DFT results

When a pair made of an O vacancy and F at the O position in monoclinic ZrO2 in P2_1/c, #14 (charge 0, spin 1/2, on the O site with 4 Zr at a mean 2.21 Å and the O site with 3 Zr at a mean 2.09 Å, about C1 symmetry, nucleus: Zr with 5 O at 2.11 to 2.23 Å and 1 F at 2.23 Å, with the most spin) is calculated with hybrid DFT (HSE06) (remark: hardly checked against measurements for such a metal; much of the isotropic part may be the PAW potential's error; the isotropic part is numerically unsure by about 3 MHz; the orbital term is left out, and may be large; the isotropic part lacks core polarization), the ⁹¹Zr Fermi contact term A_iso is 47.0 MHz.